| Formula | Symmetry | Case | Method | Remark | Result |
|---|---|---|---|---|---|
| the reaction MoO(NH2)(OH)* + H* → MoO(NH2)* + H2O* on Mo/N-terminated β-Mo2N(001) | - | - | optB88-vdW//rev-vdW-DF2 | this method puts whole depositions too far uphill | reaction energy E_rxn, non-interacting separate adsorbates 0.69 eV |
| zincblende aluminium phosphide | F4̄3m | antimony atom occupying an aluminum lattice site, neutral defects at 1e20 cm⁻³ | PBEsol (partly with r2SCAN force constants) + T-matrix and Boltzmann transport | the same calculation in r2SCAN missed its lab check; from a small supercell, whose images affect the defect strongly; the force constants are rough | κ_lat(200 K) 33.8 W m-1 K-1; κ_lat(400 K) 21.9 W m-1 K-1; κ_lat(600 K) 16.3 W m-1 K-1 |
| gaseous ZnH(hmds) | - | name: (bis(trimethylsilyl)amido)hydridozinc | ωB97M-V//ωB97X-D3(BJ) | the ion is at best metastable | Zn 4s character of the added electron's orbital in the geometry-optimised anion 39 %; H 1s character of the added electron's orbital in the geometry-optimised anion 19 %; N 2p character of the added electron's orbital in the geometry-optimised anion 5 %; fraction of the excess-electron orbital not spanned by the occupied free-atom shells at the anion equilibrium geometry 31 %; root-mean-square orbital radius r_rms of the excess electron (relaxed anion) 2.2 Å |
| perovskite-type SrHfO₃ with 1 Ca on the Hf sublattice and 1 vacancy on the O sublattice per 8 formula units | - | lowest-energy config. found, stress = 0, SG P1, pseudocubic a ≤ b ≤ c | DFT-LDA | not checked against measurements; includes local shifts around the defects | avg. Hf polar shift ∥ a 0.031 Å; polar displacement parallel to b averaged over hafnium sites 0.008 Å; average polar shift of Hf in the c direction 0.007 Å |
| clean TiSi₂(001) with the C54 structure | - | reaction MoCl5 → MoCl4* + Cl* at a full inhibitor layer of butanal (bound by butanal → C4H7O* + H*; 3.8 per nm²), less one molecule per cell,, 1.57 nm² periodic slab model | r2SCAN+rVV10 | an unconfirmed saddle; other bonds change too; the inhibitors move aside, over an unknown barrier; the slab has a lower form | QTAIM charge of the reacting Ti atom at the transition state 1.44 e; QTAIM charge of the reacting Si atom at the transition state -0.52 e; QTAIM charge of the reacting Mo atom at the transition state 1.28 e; QTAIM charge of the reacting Cl atom at the transition state -0.60 e |
| pristine monoclinic HfO₂(1̄11) | - | O atom (in C5H7O2; bonded to C, and to Hf of the surface; one of 2 alike) of reacted acetylacetone (enol) (split into C5H7O2 (on Hf) and H (on O)), adsorbate coverage of 0.76 per nm² | r2SCAN on r2SCAN+rVV10 geometries | other products may be lower | ground-state partial charge on O from Bader analysis -1.25 e; Bader charge of O with the core hole (hole charge included) -0.74 e; screening electrons gained by the adsorbate with the core hole (Bader count, which overstates charge transfer) 0.20; spread of the O 1s initial-state shifts across like atoms (highest minus lowest) 0.12 eV |
| amorphous SiN:H containing 20 at.% hydrogen (modeled as Si₄₄N₆₂H₂₆) | - | one HF molecule, at the minimum-energy site of one simulation cell, centre 1.92 Å from the closest atom of the guest-free glass, closest contact H···N = 1.45 Å | PBE0-D3(BJ) on r2SCAN+rVV10 geometries | not checked against measurements; the glass is a bond-switching model; for the intact gas, which may also react with the glass | dissolution energy (referenced to the free gas, negative if favorable) -0.70 eV |
| clean silicon (100) surface with buckled Si-Si dimers and p(2×2) periodicity | - | etch step NF3(g) → F (on 1 Si) + NF2 (on 1 Si) (NF3 breaking its N-F bond), in-plane supercell area: 1.18 nm2 | HSE06-D3(BJ)//r2SCAN+rVV10 | not checked against measurements | activation barrier relative to the adsorbed state 0.36 eV; transition-state energy relative to the separated reactants 0.17 eV; barrier height for the reverse reaction 4.71 eV; overall barrier (largest rise from any state to a later one) 0.36 eV |
| a-In–Ga–Zn–O with cation ratio In:Ga:Zn = 2:1:2 | - | H atom (neighbours Ga at 1.68 Å (which has 4 O), Zn at 1.88 Å (3 O), In at 2.42 Å (5 O); nearest O at 2.77 and 2.79 Å) at an O vacancy holding one H (charge -1; as H on metal; the missing O was bonded to 1 In, 1 Ga and 1 Zn; nearest metals Ga at 1.9 Å, Zn at 1.9 Å, In at 2.2 Å, In at 3.5 Å and Ga at 3.5 Å) | DFT (r2SCAN) | such values missed their lab check, which had only other elements; a learned potential made the glass; it may ionize in a larger cell; metals trap two of the electrons, and in HSE06 such forms are almost never as stable as charge +1 | ²H C_Q 0.056 MHz; electric field gradient asymmetry parameter 0.46 |
| amorphous InGaZnO4 of low density (5.24 g/cm³) | - | Zn atom (with a share of the trapped electrons; neighbours O at 1.95, 1.99 and 2.03 Å; nearest metal Ga at 2.47 Å; 1.5 Å from the defect) at an O vacancy holding one H (charge -1; as H on metal; the missing O was bonded to 2 Ga and 1 Zn; nearest metals Zn at 1.5 Å, Ga at 1.7 Å, Ga at 2.1 Å, In at 3.3 Å and In at 3.8 Å) | LAK on r2SCAN geometries | such values missed their lab check; a learned potential made the glass; metals trap two of the electrons, and in HSE06 such forms are almost never as stable as charge +1 | ⁶⁷Zn NMR quadrupolar coupling parameter C_Q 9.1 MHz; electric field gradient asymmetry parameter 0.70 |
| amorphous In-Ga-Zn oxide (In:Ga:Zn = 2:2:1) | - | Ga atom (bonded to 4 O; 2.60 Å from the defect) at interstitial H (charge -1; as H on metal; nearest metals In at 1.7 Å, Ga at 2.5 Å, Ga at 2.6 Å, Zn at 3.2 Å and Ga at 3.3 Å) | DFT (r2SCAN) | not checked against measurements; a learned potential made the glass; usually not the lowest form at this charge; includes a lasting rearrangement of the glass; without the cell's charged background, about 0.2 eV higher per unit of positive charge; with the core hole its sign may differ | initial-state ΔBE(Ga 1s) vs. the Ga mean in the defect-free film -0.01 eV; initial-state Ga 1s core-level binding energy shift relative to the same atom in the defect-free structure -0.03 eV |
| gaseous SnI4⁺ | - | doublet, cation of: tin tetraiodide | ωB97X-D3(BJ) | - | Sn Hirshfeld charge 0.37 e; lowest Hirshfeld (stockholder) charge at any one iodine centre 0.10 e; maximum Hirshfeld atomic charge q_max(I) 0.21 e; unpaired spin population on tin from Hirshfeld analysis 0.01; minimum Hirshfeld spin population on any I atom -0.01; maximum Hirshfeld N_α − N_β on one I atom 0.50 |